Relaxed structures from a DFT study of an Al vacancy near the interface of pseudomorphic Al0.5Ga0.5N on GaN(0001)

They can include metastable forms and reference structures, such as a clean host or a free molecule. Learned potentials proposed many of the starting structures, and made any amorphous part.

A periodic cell (Al39Ga120N160, charge +1, net moment 2 μB), relaxed in r2SCAN:
319
Lattice="12.7344 0 0 0 11.0283 0 0 0 25.6158" pbc="T T T"
N 0.001 1.84 0.73
N 3.18 1.835 0.686
N 6.37 1.837 0.733
N 9.55 1.838 0.685
N 1.589 4.594 0.69
N 4.777 4.587 0.737
N 7.959 4.594 0.692
N 11.144 4.597 0.731
N 3.179 7.357 0.733
N 6.375 7.357 0.695
N 9.554 7.354 0.732
N 12.731 7.352 0.685
N 1.591 10.112 0.731
N 4.774 10.111 0.691
N 7.963 10.112 0.732
N 11.141 10.108 0.683
Ga 11.137 0.915 1.347
Ga 12.726 9.188 1.349
Ga 1.593 0.923 1.362
Ga 4.769 0.919 1.353
Ga 7.968 0.923 1.363
Ga 0.002 3.678 1.362
Ga 3.172 3.669 1.354
Ga 6.378 3.675 1.366
Ga 9.549 3.671 1.351
Ga 1.58 6.428 1.352
Ga 4.781 6.436 1.354
Ga 7.962 6.427 1.356
Ga 11.149 6.435 1.363
Ga 3.187 9.201 1.363
Ga 6.363 9.197 1.356
Ga 9.559 9.195 1.362
N 1.593 0.92 3.31
N 4.773 0.919 3.304
N 7.96 0.921 3.311
N 11.14 0.918 3.301
N 0.001 3.677 3.31
N 3.181 3.675 3.304
N 6.369 3.677 3.311
N 9.549 3.675 3.303
N 1.589 6.433 3.303
N 4.776 6.434 3.304
N 7.957 6.432 3.305
N 11.144 6.434 3.31
N 3.185 9.192 3.31
N 6.365 9.191 3.305
N 9.552 9.192 3.31
N 12.732 9.189 3.301
Ga 3.183 1.838 3.948
Ga 6.366 1.837 3.945
Ga 9.552 1.839 3.946
Ga 12.732 1.838 3.943
Ga 1.591 4.596 3.947
Ga 4.774 4.596 3.942
Ga 7.96 4.595 3.948
Ga 11.141 4.595 3.944
Ga 0 7.354 3.947
Ga 3.183 7.352 3.942
Ga 6.367 7.353 3.945
Ga 9.551 7.353 3.945
Ga 1.589 10.109 3.943
Ga 4.775 10.111 3.948
Ga 7.959 10.11 3.945
Ga 11.143 10.111 3.946
N -0.001 1.838 5.896
N 3.183 1.839 5.899
N 6.366 1.838 5.897
N 9.55 1.838 5.898
N 1.591 4.596 5.898
N 4.774 4.596 5.895
N 7.958 4.596 5.899
N 11.141 4.595 5.897
N 0 7.353 5.898
N 3.183 7.352 5.895
N 6.366 7.352 5.897
N 9.55 7.352 5.897
N 1.591 10.109 5.896
N 4.774 10.11 5.898
N 7.958 10.109 5.897
N 11.142 10.11 5.897
Ga 1.59 0.919 6.533
Ga 4.774 0.919 6.534
Ga 7.958 0.919 6.533
Ga 11.142 0.919 6.533
Ga 3.183 3.677 6.533
Ga 6.365 3.676 6.533
Ga 9.55 3.676 6.533
Ga 12.733 3.676 6.533
Ga 1.591 6.434 6.533
Ga 4.774 6.433 6.533
Ga 7.958 6.434 6.533
Ga 11.141 6.433 6.533
Ga -0.001 9.191 6.533
Ga 3.182 9.19 6.533
Ga 6.366 9.19 6.533
Ga 9.55 9.19 6.533
N 1.59 0.919 8.488
N 4.774 0.919 8.487
N 7.957 0.919 8.489
N 11.141 0.919 8.486
N 3.182 3.677 8.486
N 6.365 3.676 8.489
N 9.549 3.676 8.486
N 12.733 3.676 8.488
N 1.591 6.434 8.486
N 4.773 6.433 8.489
N 7.957 6.434 8.486
N 11.141 6.433 8.489
N 3.182 9.19 8.489
N 6.366 9.19 8.486
N 9.549 9.19 8.489
N 12.733 9.191 8.486
Ga 3.183 1.839 9.119
Ga 6.365 1.838 9.122
Ga 9.55 1.839 9.119
Ga 12.732 1.837 9.121
Ga 1.591 4.596 9.119
Ga 4.773 4.595 9.122
Ga 7.958 4.596 9.12
Ga 11.14 4.595 9.121
Ga 0 7.353 9.119
Ga 3.181 7.352 9.122
Ga 6.367 7.353 9.12
Ga 9.548 7.352 9.122
Ga 1.589 10.109 9.121
Ga 4.775 10.11 9.12
Ga 7.956 10.109 9.122
Ga 11.142 10.11 9.119
N 3.184 1.84 11.074
N 6.363 1.837 11.08
N 9.551 1.839 11.074
N 12.73 1.837 11.079
N 1.592 4.596 11.075
N 4.771 4.594 11.081
N 7.959 4.597 11.075
N 11.138 4.594 11.079
N 0 7.354 11.074
N 3.18 7.351 11.081
N 6.367 7.353 11.076
N 9.546 7.351 11.08
N 1.588 10.108 11.08
N 4.776 10.11 11.075
N 7.954 10.108 11.08
N 11.143 10.111 11.073
Ga 1.591 0.92 11.703
Ga 4.771 0.918 11.713
Ga 7.959 0.92 11.703
Ga 11.139 0.918 11.714
Ga 3.18 3.675 11.714
Ga 6.366 3.677 11.704
Ga 9.547 3.675 11.713
Ga 12.733 3.677 11.703
Ga 1.588 6.433 11.714
Ga 4.775 6.434 11.705
Ga 7.955 6.433 11.715
Ga 11.142 6.434 11.703
Ga 3.183 9.191 11.704
Ga 6.364 9.189 11.715
Ga 9.551 9.191 11.703
Ga 12.73 9.19 11.713
N 1.621 0.938 13.658
N 4.742 0.902 13.681
N 7.989 0.938 13.658
N 11.11 0.901 13.682
N 0.029 3.694 13.657
N 3.151 3.659 13.684
N 6.396 3.695 13.66
N 9.519 3.658 13.681
N 1.559 6.416 13.683
N 7.926 6.416 13.684
N 4.805 6.452 13.663
N 11.172 6.451 13.657
N 3.212 9.209 13.66
N 6.335 9.172 13.684
N 9.581 9.209 13.657
N 12.701 9.173 13.681
Al 3.182 1.837 14.257
Ga 6.367 1.838 14.268
Al 9.55 1.839 14.259
Ga 12.733 1.839 14.27
Al 1.588 4.595 14.255
Ga 4.774 4.596 14.27
Al 7.959 4.594 14.255
Ga 11.142 4.596 14.269
Ga 3.182 7.354 14.27
Al 6.366 7.353 14.26
Ga 9.552 7.354 14.267
Al 12.731 7.354 14.257
Ga 1.589 10.111 14.268
Al 4.774 10.112 14.255
Ga 7.961 10.111 14.267
Al 11.141 10.11 14.259
N 3.148 1.818 16.155
N 9.518 1.819 16.157
N 0.026 1.855 16.232
N 6.396 1.854 16.231
N 1.553 4.574 16.152
N 4.803 4.613 16.239
N 7.927 4.574 16.152
N 11.17 4.612 16.231
N 6.332 7.333 16.165
N 12.697 7.335 16.154
N 3.211 7.37 16.238
N 9.581 7.371 16.229
N 1.617 10.128 16.23
N 4.74 10.095 16.153
N 7.99 10.128 16.23
N 11.108 10.09 16.157
Al 1.591 0.922 16.79
Ga 4.766 0.918 16.795
Al 7.964 0.923 16.79
Ga 11.133 0.914 16.796
Al -0.001 3.677 16.791
Ga 3.167 3.669 16.786
Al 6.375 3.676 16.783
Ga 9.543 3.67 16.795
Ga 1.575 6.426 16.785
Al 4.775 6.436 16.784
Ga 7.958 6.425 16.782
Al 11.145 6.435 16.789
Al 3.185 9.2 16.783
Ga 6.359 9.196 16.782
Al 9.554 9.193 16.791
Ga 12.724 9.187 16.795
N 1.623 0.941 18.688
N 7.995 0.94 18.688
N 0.03 3.695 18.689
N 3.142 3.657 18.749
N 6.407 3.696 18.681
N 1.551 6.409 18.747
N 7.931 6.409 18.745
N 4.804 6.453 18.711
N 11.175 6.452 18.687
N 3.218 9.22 18.679
N 6.332 9.182 18.746
N 9.583 9.209 18.69
N 4.742 0.905 18.762
N 11.109 0.899 18.76
N 9.518 3.657 18.76
N 12.701 9.171 18.76
Ga 0.002 1.842 19.324
Al 3.174 1.835 19.32
Ga 6.378 1.841 19.32
Al 9.548 1.835 19.324
Al 1.58 4.591 19.317
Ga 4.779 4.594 19.283
Al 7.957 4.591 19.32
Ga 11.147 4.599 19.323
Al 12.725 7.35 19.319
Ga 3.179 7.361 19.281
Al 6.372 7.356 19.265
Ga 9.559 7.355 19.32
Ga 1.594 10.118 19.32
Al 4.769 10.112 19.32
Ga 7.967 10.116 19.32
Al 11.136 10.106 19.326
N 6.583 7.477 21.141
N 3.137 1.803 21.22
N 9.519 1.819 21.221
N 4.804 4.311 21.208
N 1.544 4.569 21.219
N 7.932 4.572 21.222
N 12.678 7.334 21.217
N 2.94 7.526 21.202
N 4.739 10.098 21.222
N 11.104 10.089 21.221
N 6.411 1.837 21.29
N 0.022 1.86 21.291
N 11.172 4.614 21.291
N 9.595 7.37 21.289
N 1.603 10.147 21.288
N 8.001 10.137 21.289
Al 1.575 0.929 21.867
Ga 4.767 0.928 21.866
Al 7.98 0.92 21.867
Ga 11.133 0.911 21.863
Ga 3.116 3.642 21.885
Al 6.437 3.637 21.891
Ga 9.557 3.664 21.866
Al 12.723 3.673 21.866
Ga 1.524 6.397 21.883
Ga 8 6.398 21.89
Al 11.143 6.429 21.867
Ga 6.357 9.245 21.89
Al 9.558 9.191 21.864
Ga 12.717 9.187 21.863
Al 3.176 9.274 21.889
N 1.623 0.941 23.76
N 4.741 0.901 23.824
N 7.999 0.942 23.761
N 11.108 0.899 23.822
N 3.139 3.649 23.828
N 0.035 3.698 23.76
N 6.413 3.692 23.769
N 9.517 3.657 23.824
N 1.547 6.408 23.826
N 7.935 6.41 23.831
N 11.178 6.452 23.76
N 3.219 9.223 23.767
N 6.336 9.182 23.831
N 9.587 9.21 23.759
N 12.699 9.169 23.822
N 4.809 6.449 24.018
Ga 0 1.843 24.399
Al 3.175 1.826 24.411
Ga 6.377 1.829 24.406
Al 9.552 1.838 24.407
Ga 4.779 4.545 24.402
Al 1.581 4.59 24.417
Al 7.964 4.592 24.42
Ga 11.148 4.597 24.401
Ga 3.143 7.38 24.397
Al 6.418 7.382 24.422
Ga 9.57 7.36 24.404
Al 12.721 7.353 24.409
Ga 1.583 10.12 24.403
Al 4.774 10.113 24.419
Ga 7.978 10.121 24.404
Al 11.14 10.11 24.403

A periodic cell (Al39Ga120N160, charge -1), relaxed in r2SCAN:
319
Lattice="12.7344 0 0 0 11.0283 0 0 0 25.6158" pbc="T T T"
N 3.179 1.837 0.687
N 6.37 1.838 0.733
N 9.55 1.84 0.69
N 12.732 1.843 0.736
N 1.586 4.596 0.69
N 4.776 4.584 0.729
N 7.959 4.595 0.691
N 11.143 4.598 0.737
N 3.166 7.366 0.737
N 6.381 7.364 0.693
N 9.555 7.356 0.735
N 12.726 7.355 0.689
N 1.587 10.117 0.736
N 4.772 10.113 0.69
N 7.964 10.115 0.734
N 11.139 10.111 0.687
Ga 4.769 0.92 1.336
Ga 7.964 0.925 1.35
Ga 11.136 0.917 1.339
Ga 3.178 3.675 1.331
Ga 6.369 3.68 1.344
Ga 9.544 3.675 1.34
Ga 1.583 6.434 1.335
Ga 4.777 6.44 1.306
Ga 7.955 6.433 1.337
Ga 3.184 9.198 1.347
Ga 6.362 9.194 1.336
Ga 9.555 9.195 1.35
Ga 12.727 9.189 1.338
Ga 1.595 0.926 1.35
Ga 0.004 3.682 1.352
Ga 11.146 6.439 1.352
N 1.591 0.923 3.309
N 4.772 0.921 3.3
N 7.96 0.922 3.309
N 11.139 0.919 3.302
N -0.001 3.679 3.31
N 3.179 3.677 3.298
N 6.369 3.679 3.306
N 9.548 3.676 3.303
N 1.586 6.433 3.301
N 4.775 6.437 3.287
N 7.957 6.433 3.302
N 11.142 6.436 3.31
N 3.183 9.196 3.308
N 6.364 9.194 3.301
N 9.551 9.193 3.309
N 12.73 9.191 3.302
Ga 3.183 1.842 3.934
Ga 6.364 1.84 3.93
Ga 9.55 1.84 3.936
Ga 12.732 1.84 3.933
Ga 1.592 4.598 3.934
Ga 4.773 4.602 3.92
Ga 7.958 4.597 3.934
Ga 11.14 4.597 3.933
Ga -0.001 7.355 3.936
Ga 3.185 7.352 3.921
Ga 6.362 7.353 3.925
Ga 9.548 7.354 3.932
Ga 1.589 10.111 3.931
Ga 4.774 10.113 3.933
Ga 7.957 10.111 3.931
Ga 11.142 10.111 3.937
N 3.182 1.84 5.893
N 6.365 1.839 5.891
N 9.55 1.84 5.895
N 12.732 1.839 5.893
N 1.59 4.597 5.893
N 4.773 4.597 5.886
N 7.958 4.596 5.893
N 11.141 4.596 5.894
N 3.182 7.353 5.886
N 6.365 7.353 5.888
N 9.549 7.354 5.893
N 12.733 7.354 5.895
N 1.589 10.111 5.892
N 4.774 10.111 5.893
N 7.957 10.111 5.892
N 11.141 10.111 5.895
Ga 1.59 0.92 6.524
Ga 4.774 0.921 6.523
Ga 7.956 0.92 6.524
Ga 11.141 0.921 6.526
Ga 3.184 3.679 6.521
Ga 6.364 3.678 6.521
Ga 9.549 3.678 6.525
Ga 12.733 3.677 6.525
Ga 1.592 6.435 6.522
Ga 4.773 6.434 6.52
Ga 7.956 6.435 6.522
Ga 11.14 6.435 6.525
Ga -0.001 9.192 6.525
Ga 3.182 9.19 6.521
Ga 6.365 9.191 6.522
Ga 9.548 9.191 6.525
N 1.59 0.92 8.483
N 4.774 0.92 8.48
N 7.957 0.919 8.483
N 11.141 0.92 8.482
N 3.182 3.677 8.479
N 6.365 3.677 8.481
N 9.549 3.677 8.481
N 12.732 3.676 8.483
N 1.59 6.434 8.479
N 4.773 6.434 8.48
N 7.957 6.434 8.479
N 11.14 6.434 8.484
N 3.181 9.191 8.481
N 6.365 9.191 8.479
N 9.549 9.191 8.484
N 12.733 9.191 8.482
Ga 3.183 1.84 9.114
Ga 6.364 1.838 9.116
Ga 9.55 1.839 9.115
Ga 12.732 1.838 9.118
Ga 1.592 4.597 9.114
Ga 4.772 4.596 9.116
Ga 7.958 4.597 9.114
Ga 11.14 4.595 9.117
Ga 0 7.353 9.115
Ga 3.181 7.352 9.116
Ga 6.366 7.353 9.113
Ga 9.547 7.352 9.117
Ga 1.589 10.109 9.117
Ga 4.775 10.11 9.114
Ga 7.955 10.109 9.117
Ga 11.142 10.11 9.116
N 3.184 1.84 11.068
N 6.363 1.837 11.073
N 9.552 1.839 11.069
N 12.73 1.836 11.075
N 1.592 4.596 11.068
N 4.771 4.594 11.072
N 7.959 4.596 11.068
N 11.139 4.594 11.074
N 0.001 7.354 11.069
N 3.18 7.351 11.073
N 6.367 7.353 11.067
N 9.547 7.351 11.074
N 1.588 10.108 11.074
N 4.776 10.11 11.068
N 7.955 10.108 11.074
N 11.143 10.111 11.069
Ga 1.592 0.92 11.705
Ga 4.772 0.918 11.714
Ga 7.958 0.92 11.705
Ga 11.139 0.918 11.717
Ga 0 3.677 11.705
Ga 3.18 3.675 11.715
Ga 6.366 3.677 11.704
Ga 9.547 3.675 11.715
Ga 1.589 6.432 11.715
Ga 4.775 6.434 11.704
Ga 7.955 6.432 11.715
Ga 11.143 6.434 11.705
Ga 3.183 9.191 11.705
Ga 6.363 9.189 11.716
Ga 9.55 9.191 11.705
Ga 12.731 9.189 11.716
N 1.622 0.937 13.655
N 4.743 0.901 13.676
N 7.99 0.937 13.654
N 11.11 0.9 13.68
N 0.03 3.693 13.654
N 3.151 3.658 13.677
N 6.397 3.694 13.653
N 9.519 3.656 13.677
N 1.559 6.415 13.677
N 7.926 6.415 13.678
N 4.806 6.451 13.653
N 11.174 6.451 13.654
N 3.214 9.208 13.654
N 6.335 9.172 13.678
N 9.582 9.209 13.655
N 12.702 9.172 13.679
Ga 0.001 1.838 14.28
Al 3.183 1.838 14.266
Ga 6.367 1.838 14.279
Al 9.55 1.837 14.267
Al 1.591 4.595 14.264
Ga 4.776 4.597 14.28
Al 7.958 4.594 14.262
Ga 11.143 4.595 14.279
Al -0.001 7.352 14.266
Ga 3.185 7.352 14.28
Al 6.365 7.351 14.267
Ga 9.551 7.353 14.278
Ga 1.592 10.109 14.28
Al 4.774 10.11 14.264
Ga 7.96 10.11 14.279
Al 11.142 10.108 14.268
N 7.927 4.572 16.148
N 3.15 1.817 16.155
N 9.518 1.817 16.158
N 0.029 1.854 16.233
N 6.396 1.853 16.23
N 1.556 4.574 16.151
N 4.804 4.613 16.231
N 11.171 4.611 16.232
N 6.331 7.331 16.157
N 12.7 7.333 16.156
N 3.213 7.369 16.231
N 9.581 7.369 16.229
N 1.62 10.126 16.232
N 4.74 10.092 16.152
N 7.99 10.126 16.231
N 11.109 10.088 16.16
Al 1.597 0.921 16.806
Ga 4.766 0.915 16.814
Al 7.962 0.92 16.807
Ga 11.134 0.912 16.811
Al 0.005 3.679 16.804
Ga 3.173 3.672 16.811
Al 6.372 3.679 16.803
Ga 9.541 3.67 16.81
Ga 1.584 6.426 16.812
Al 4.777 6.435 16.814
Ga 7.95 6.424 16.804
Al 11.147 6.435 16.805
Al 3.189 9.192 16.807
Ga 6.356 9.187 16.808
Al 9.553 9.19 16.808
Ga 12.727 9.183 16.814
N 1.625 0.939 18.694
N 7.996 0.937 18.694
N 0.031 3.693 18.694
N 6.413 3.695 18.681
N 7.933 6.403 18.747
N 4.807 6.452 18.705
N 11.177 6.451 18.692
N 3.222 9.217 18.688
N 9.584 9.206 18.697
N 4.744 0.906 18.768
N 11.111 0.896 18.766
N 3.14 3.657 18.752
N 9.522 3.653 18.764
N 1.554 6.407 18.755
N 6.331 9.179 18.752
N 12.704 9.169 18.768
Ga 0.009 1.841 19.34
Al 3.178 1.843 19.344
Al 9.546 1.832 19.339
Ga 6.378 1.85 19.346
Al 1.587 4.593 19.337
Al 7.953 4.59 19.337
Ga 11.15 4.599 19.34
Al 6.364 7.345 19.346
Ga 9.552 7.349 19.345
Al 12.733 7.344 19.342
Ga 1.607 10.111 19.347
Al 4.769 10.107 19.341
Ga 7.96 10.108 19.348
Al 11.137 10.101 19.341
Ga 4.785 4.606 19.37
Ga 3.2 7.351 19.378
N 3.129 1.798 21.232
N 9.524 1.819 21.231
N 4.813 4.351 21.233
N 1.544 4.571 21.229
N 7.936 4.566 21.229
N 12.666 7.33 21.231
N 6.549 7.447 21.169
N 2.979 7.505 21.25
N 4.739 10.098 21.232
N 11.106 10.089 21.232
N 6.426 1.826 21.303
N 0.021 1.863 21.301
N 11.173 4.609 21.301
N 9.605 7.364 21.301
N 8.009 10.142 21.303
N 1.602 10.157 21.303
Al 1.582 0.934 21.877
Ga 4.769 0.923 21.862
Al 7.979 0.916 21.875
Ga 11.134 0.911 21.868
Al 0.002 3.681 21.871
Ga 3.174 3.678 21.869
Al 6.387 3.661 21.873
Ga 9.544 3.669 21.869
Ga 1.578 6.422 21.876
Ga 7.943 6.416 21.878
Al 11.143 6.426 21.877
Al 3.179 9.22 21.882
Ga 6.352 9.182 21.875
Al 9.554 9.185 21.867
Ga 12.728 9.18 21.864
N 1.619 0.946 23.773
N 4.74 0.906 23.83
N 8.002 0.942 23.773
N 11.107 0.899 23.832
N 0.031 3.698 23.769
N 3.137 3.653 23.832
N 6.413 3.692 23.771
N 9.518 3.656 23.833
N 1.54 6.411 23.836
N 7.934 6.41 23.838
N 11.176 6.451 23.773
N 3.212 9.232 23.776
N 6.335 9.187 23.836
N 9.587 9.21 23.767
N 12.697 9.171 23.83
N 4.8 6.465 23.985
Ga 4.776 4.605 24.349
Ga 0.001 1.845 24.396
Al 3.179 1.841 24.398
Ga 6.372 1.843 24.391
Al 9.549 1.839 24.404
Al 1.588 4.597 24.402
Al 7.954 4.595 24.404
Ga 11.146 4.598 24.397
Ga 3.18 7.361 24.36
Al 6.37 7.36 24.382
Ga 9.555 7.354 24.394
Al 12.727 7.351 24.402
Ga 1.591 10.117 24.395
Al 4.772 10.113 24.402
Ga 7.965 10.115 24.392
Al 11.138 10.107 24.399

A periodic cell (Al39Ga120N160, charge +1), relaxed in r2SCAN:
319
Lattice="12.7344 0 0 0 11.0283 0 0 0 25.6158" pbc="T T T"
N 6.329 7.305 0.597
N 3.177 1.801 0.688
N 6.364 1.808 0.729
N 9.54 1.816 0.673
N 12.731 1.817 0.724
N 1.579 4.568 0.688
N 4.767 4.559 0.709
N 7.95 4.576 0.668
N 11.135 4.576 0.722
N 3.191 7.314 0.661
N 9.536 7.332 0.703
N 12.724 7.33 0.668
N 1.591 10.081 0.714
N 4.774 10.078 0.652
N 7.947 10.078 0.699
N 11.135 10.088 0.668
Ga 4.768 0.882 1.341
Ga 7.962 0.89 1.347
Ga 11.129 0.895 1.336
Ga 3.16 3.637 1.346
Ga 6.376 3.649 1.349
Ga 9.538 3.652 1.337
Ga 1.571 6.402 1.331
Ga 4.772 6.398 1.332
Ga 7.939 6.409 1.316
Ga 11.134 6.416 1.344
Ga 3.191 9.171 1.331
Ga 6.352 9.151 1.31
Ga 9.549 9.172 1.337
Ga 12.72 9.166 1.334
Ga 1.586 0.894 1.355
Ga 12.724 3.655 1.357
N 1.587 0.9 3.302
N 4.769 0.894 3.292
N 7.956 0.898 3.296
N 11.134 0.902 3.29
N 3.176 3.655 3.293
N 6.363 3.659 3.294
N 9.541 3.659 3.29
N 12.729 3.661 3.304
N 1.588 6.418 3.28
N 4.769 6.414 3.276
N 7.944 6.418 3.271
N 11.136 6.419 3.294
N 3.182 9.167 3.279
N 6.359 9.162 3.267
N 9.546 9.175 3.288
N 12.727 9.173 3.287
Ga 3.18 1.817 3.938
Ga 6.362 1.817 3.931
Ga 9.545 1.822 3.935
Ga 12.727 1.82 3.936
Ga 1.587 4.58 3.935
Ga 4.769 4.576 3.931
Ga 7.953 4.582 3.931
Ga 11.134 4.58 3.933
Ga 3.179 7.333 3.929
Ga 6.36 7.334 3.929
Ga 9.541 7.337 3.924
Ga 12.728 7.338 3.931
Ga 1.587 10.088 3.928
Ga 4.774 10.085 3.928
Ga 7.951 10.087 3.925
Ga 11.137 10.094 3.933
N 3.181 1.828 5.889
N 6.364 1.829 5.885
N 9.547 1.829 5.888
N 12.731 1.828 5.889
N 1.589 4.587 5.887
N 4.772 4.587 5.883
N 7.955 4.588 5.883
N 11.138 4.587 5.887
N 3.181 7.342 5.881
N 6.362 7.342 5.881
N 9.544 7.343 5.88
N 12.732 7.343 5.884
N 1.591 10.098 5.883
N 4.773 10.097 5.881
N 7.953 10.098 5.88
N 11.139 10.1 5.886
Ga 1.589 0.909 6.525
Ga 4.773 0.909 6.524
Ga 7.955 0.909 6.524
Ga 11.139 0.911 6.526
Ga 3.181 3.668 6.525
Ga 6.364 3.668 6.524
Ga 9.546 3.668 6.525
Ga 12.73 3.668 6.526
Ga 1.589 6.425 6.525
Ga 4.772 6.424 6.526
Ga 7.955 6.425 6.524
Ga 11.137 6.426 6.523
Ga 3.181 9.18 6.525
Ga 6.364 9.18 6.524
Ga 9.546 9.181 6.522
Ga 12.732 9.182 6.523
N 1.591 0.918 8.482
N 4.775 0.918 8.479
N 7.957 0.918 8.481
N 11.141 0.919 8.48
N -0.001 3.676 8.482
N 3.183 3.676 8.479
N 6.365 3.676 8.481
N 9.548 3.676 8.48
N 1.592 6.433 8.479
N 4.774 6.433 8.482
N 7.957 6.433 8.478
N 11.14 6.433 8.481
N 0 9.19 8.478
N 3.183 9.189 8.481
N 6.365 9.189 8.479
N 9.548 9.19 8.48
Ga 3.184 1.839 9.116
Ga 6.365 1.838 9.119
Ga 9.55 1.839 9.116
Ga 12.733 1.838 9.118
Ga 1.593 4.596 9.117
Ga 4.773 4.595 9.12
Ga 7.958 4.596 9.117
Ga 11.14 4.595 9.118
Ga 0 7.353 9.115
Ga 3.182 7.352 9.12
Ga 6.367 7.353 9.117
Ga 9.548 7.352 9.118
Ga 1.59 10.109 9.118
Ga 4.776 10.11 9.117
Ga 7.956 10.109 9.118
Ga 11.143 10.11 9.114
N 0 1.845 11.078
N 3.188 1.849 11.073
N 6.365 1.847 11.079
N 9.553 1.848 11.072
N 1.597 4.604 11.073
N 4.774 4.603 11.079
N 7.96 4.605 11.074
N 11.141 4.601 11.078
N 0.005 7.361 11.071
N 3.183 7.359 11.079
N 6.37 7.362 11.074
N 9.549 7.359 11.078
N 1.592 10.117 11.078
N 4.779 10.12 11.074
N 7.957 10.117 11.078
N 11.146 10.119 11.07
Ga 1.596 0.93 11.706
Ga 4.774 0.929 11.718
Ga 7.96 0.931 11.706
Ga 11.142 0.928 11.713
Ga 0.004 3.686 11.706
Ga 3.184 3.685 11.719
Ga 6.368 3.687 11.71
Ga 9.549 3.685 11.716
Ga 1.592 6.44 11.717
Ga 4.778 6.443 11.708
Ga 7.957 6.441 11.717
Ga 11.146 6.443 11.703
Ga 0 9.198 11.713
Ga 3.187 9.2 11.707
Ga 6.367 9.198 11.716
Ga 9.554 9.201 11.702
N 4.748 0.922 13.69
N 11.115 0.919 13.682
N 1.631 0.957 13.663
N 7.991 0.959 13.663
N 0.038 3.712 13.662
N 3.16 3.678 13.69
N 6.399 3.715 13.668
N 9.521 3.677 13.686
N 1.568 6.431 13.687
N 7.93 6.432 13.69
N 4.812 6.469 13.665
N 11.179 6.468 13.659
N 3.22 9.224 13.663
N 6.34 9.189 13.687
N 9.587 9.227 13.658
N 12.709 9.19 13.68
Ga 0.006 1.856 14.275
Al 3.189 1.861 14.272
Ga 6.37 1.862 14.283
Al 9.556 1.857 14.262
Al 1.599 4.611 14.27
Ga 4.78 4.619 14.288
Al 7.96 4.612 14.27
Ga 11.149 4.612 14.273
Al 0.007 7.371 14.26
Ga 3.191 7.37 14.282
Al 6.37 7.371 14.267
Ga 9.557 7.371 14.27
Ga 1.598 10.129 14.274
Al 4.779 10.13 14.262
Ga 7.966 10.131 14.27
Al 11.15 10.128 14.259
N 9.524 1.845 16.161
N 0.036 1.878 16.237
N 3.16 1.854 16.177
N 1.572 4.593 16.171
N 7.924 4.599 16.176
N 11.178 4.633 16.236
N 3.224 7.392 16.247
N 6.34 7.36 16.173
N 9.586 7.393 16.234
N 12.71 7.356 16.156
N 4.751 10.118 16.161
N 11.119 10.114 16.156
N 1.629 10.154 16.235
N 7.997 10.157 16.234
N 6.399 1.891 16.252
N 4.81 4.652 16.262
Al 1.603 0.948 16.803
Ga 4.772 0.94 16.809
Ga 11.142 0.938 16.799
Al 7.969 0.954 16.796
Al 0.011 3.7 16.799
Ga 3.19 3.705 16.828
Al 6.366 3.713 16.824
Ga 9.549 3.696 16.803
Ga 1.589 6.45 16.806
Al 4.787 6.474 16.824
Ga 7.962 6.456 16.793
Al 11.157 6.458 16.79
Ga 0.002 9.209 16.799
Al 3.193 9.219 16.799
Ga 6.37 9.22 16.786
Al 9.566 9.22 16.789
N 1.64 0.976 18.7
N 7.996 0.981 18.693
N 0.042 3.719 18.697
N 6.379 3.748 18.743
N 11.185 6.475 18.683
N 3.231 9.245 18.683
N 9.6 9.242 18.683
N 4.751 0.927 18.776
N 11.114 0.93 18.763
N 3.188 3.709 18.822
N 9.514 3.691 18.769
N 1.562 6.428 18.756
N 4.842 6.52 18.755
N 7.94 6.45 18.773
N 6.356 9.215 18.761
N 12.715 9.197 18.761
Ga 0.013 1.866 19.331
Al 3.193 1.865 19.343
Ga 6.374 1.873 19.332
Al 9.552 1.868 19.33
Al 1.589 4.62 19.339
Al 7.956 4.627 19.34
Ga 11.155 4.625 19.323
Al 0.004 7.37 19.327
Al 6.408 7.415 19.297
Ga 9.587 7.392 19.321
Ga 1.614 10.139 19.33
Al 4.775 10.128 19.326
Al 11.154 10.135 19.323
Ga 7.994 10.156 19.321
Ga 4.79 4.701 19.39
Ga 3.178 7.397 19.379
N 3.169 1.834 21.241
N 9.507 1.853 21.225
N 1.547 4.576 21.236
N 7.892 4.645 21.233
N 12.661 7.341 21.217
N 4.778 10.059 21.218
N 11.12 10.115 21.216
N 0.03 1.875 21.295
N 6.391 1.889 21.299
N 11.165 4.628 21.288
N 9.596 7.399 21.277
N 3.04 7.457 21.255
N 1.626 10.166 21.291
N 8.016 10.159 21.277
N 4.788 4.748 21.527
Ga 1.567 6.448 21.831
Ga 7.892 6.561 21.791
Ga 6.424 9.083 21.774
Ga 0.003 9.193 21.841
Al 3.189 9.185 21.833
Al 9.575 9.216 21.843
Al 1.589 0.932 21.86
Ga 4.784 0.892 21.865
Al 7.967 0.933 21.857
Ga 11.132 0.932 21.856
Ga 3.095 3.651 21.93
Al 6.433 3.671 21.921
Ga 9.537 3.708 21.859
Al 12.719 3.687 21.864
Al 11.133 6.446 21.855
N 4.942 6.037 22.111
N 4.88 6.144 23.442
N 3.224 9.186 23.741
N 9.589 9.197 23.74
N 1.614 0.914 23.757
N 4.739 0.866 23.82
N 7.996 0.91 23.75
N 11.102 0.889 23.815
N 6.424 3.634 23.787
N 9.508 3.644 23.814
N 0.019 3.682 23.759
N 1.536 6.376 23.809
N 7.915 6.396 23.769
N 11.163 6.436 23.752
N 6.325 9.119 23.759
N 12.696 9.151 23.808
N 3.1 3.587 23.86
Al 6.395 7.333 24.321
Al 3.163 1.771 24.416
Ga 6.383 1.778 24.405
Al 9.544 1.82 24.393
Ga 12.727 1.826 24.392
Ga 4.76 4.416 24.409
Al 1.56 4.562 24.419
Al 7.961 4.578 24.392
Ga 11.135 4.584 24.391
Ga 9.549 7.346 24.368
Al 12.701 7.336 24.389
Ga 3.051 7.39 24.356
Ga 1.574 10.098 24.382
Al 4.781 10.072 24.37
Ga 7.967 10.081 24.363
Al 11.137 10.096 24.387
